First-principles data

ordered fcc (L1_2) Zr<sub>3</sub>Al at a degree of Al richness of 1 | PBE | facet-to-facet variation in work function: 256 meV | mean surface stress τ: 1.35 N/m
Gd2Os2I (P-6m2) | r2SCAN | atomic volume: 26.9 Å3/atom
Na<sub>2</sub>SiO<sub>2</sub>(OH)<sub>2</sub> (C2, No. 5) | HSE06 | theoretical minimum direct band gap: 6.48 eV
B1 LuN | HSE06 | theoretical band gap: 0.85 eV [lab value: band gap = 1.55 eV (rock-salt)]
Ni<sub>9</sub>Sn<sub>2</sub>Bi<sub>2</sub> (I4mm, No. 107) | r2SCAN | ρ: 10.34 g/cm3 | atomization energy per atom: 4.10 eV atom⁻¹ | DOS(E<sub>F</sub>): 0.51 per eV per atom
BeGa5Te6 (Cm) | r2SCAN | net magnetization: 0.00 Bohr magnetons per atom
NiCuZn (Cmmm, No. 65) | r2SCAN | ρ: 8.99 g/cm3 | energy relative to competing phases: 25 meV/atom | atomization energy per atom: 3.48 eV atom⁻¹ | DOS(E<sub>F</sub>): 0.32 per eV per atom
Na2EuYb2 (P-3m1) | r2SCAN+rVV10 (remark: the magnetic order is undecided) | maximum atomic magnetic moment μ<sub>max</sub>: 7.27 μ_B | J<sub>s</sub>: 0.00 T | spin polarization ratio at the Fermi energy (absolute value): 0.0 % | energy gain of the FM state over the most stable alternative spin configuration: -1 meV per magnetic atom
TiSi2N4 (P63/mmc), no spin | r2SCAN+rVV10 | formation enthalpy: -1.31 eV atom⁻¹
LaPt<sub>3</sub>B (P4mm, No. 99), (111) surface | r2SCAN+rVV10 | γ<sub>surf</sub>: 1.55 J m⁻²
MgPtIn (F-43m, No. 216) | r2SCAN | atomic volume: 21.0 Å3/atom
BaPt2Ag2 (I4/mmm) | PBE | ρ: 10.73 g/cm3 | energy relative to competing phases: 142 meV/atom | atomization energy per atom: 3.92 eV atom⁻¹ | DOS(E<sub>F</sub>): 0.26 per eV per atom
TlBiO2 (C2/c) | r2SCAN | net magnetization: 0.00 Bohr magnetons per atom
UNpO6 (Fmmm) | r2SCAN | theoretical minimum direct band gap: 1.55 eV
Ca<sub>3</sub>OsC (Pmmm, No. 47), (001) surface, alternative termination | r2SCAN+rVV10 (remark: perhaps lowered by a distortion) | γ<sub>surf</sub>: 0.70 J m⁻²
rock-salt BaS | the study of doping limits (r2SCAN, against HSE06's band edges) | E<sub>pin</sub>(p-type) − E<sub>VBM</sub>: -0.10 eV | depth of the n-type pinning level below the bottom of the conduction band: -1.57 eV
ZrRhAs (F-43m, No. 216) | r2SCAN+rVV10 | formation enthalpy: -1.15 eV atom⁻¹
WS<sub>2</sub>–MoS<sub>2</sub> alloy (10% MoS<sub>2</sub>) doped with Ta to 10^18.5 cm⁻³, grown at 800 °C, anion share 1 and a hydrogen partial pressure of 10^−2 bar, with a post-growth anneal at 500 °C | r2SCAN (remark: hydrogen from H2 or its compound with the anion, whichever gives it the lower chemical potential) | common logarithm of the number of holes per cubic centimeter: 17.95 | acceptor energy level: 0.109 eV | μ − μ<sub>sat</sub>: -0.839 eV
BP, doped with 10^19.1 cm⁻³ Be, grown at 1100 °C with anion share 0.45 | HSE06 (33% exact exchange in cubic BN) defect energies in mass action (remark: in holes, at the solubility limit) | log10 of the maximum achievable doping in cm⁻³: 18.55
Ba<sub>4</sub>BiAs (P4/nmm, No. 129), (110) surface | PBE | γ<sub>surf</sub>: 0.27 J m⁻²
Pb2LaF7 (I4/m), no spin | r2SCAN | formation enthalpy: -3.32 eV atom⁻¹
Na<sub>3</sub>TaTe<sub>4</sub> (P-43m, No. 215) | r2SCAN+rVV10 | atomic volume: 52.0 Å3/atom
Sr2LaF7 (Imm2) | r2SCAN | net magnetization: 0.00 Bohr magnetons per atom
Au<sub>3</sub>Pd on Re/Os(0001) at a temperature of 0 °C | RPBE energies in a Boltzmann average over cells with 0 to 3 CO | θ(CO): 0.026 ML